Calculated properties

Within HSE06 on r2SCAN geometries, an O atom (bonded to 1 In and 2 Ga; 3.72 Å from the defect) at interstitial H (charge +1; as a hydroxyl; nearest metals Ga at 2.3 Å, Ga at 2.4 Å, In at 2.8 Å, Ga at 3.0 Å and Ga at 3.0 Å) in non-crystalline In-Ga oxide of metal composition In:Ga = 1:2 (remark: such values missed their lab check; a learned potential made the glass) is found to have a C_Q (e²qQ/h) of ¹⁷O of 5.01 MHz.
Within HSE06 on r2SCAN geometries, an O atom (bonded to 1 In, 1 Ga and 2 Zn; 3.19 Å from the defect) at interstitial H (charge +1; as a hydroxyl; nearest metals Zn at 2.4 Å, Zn at 2.5 Å, Zn at 2.5 Å, Zn at 2.7 Å and In at 3.2 Å) in amorphous multicomponent oxide with In, Ga and Zn cations in a mole ratio of 1:1:4 (remark: such values missed their lab check; a learned potential made the glass) is found to have a C_Q (e²qQ/h) of ¹⁷O of -2.75 MHz.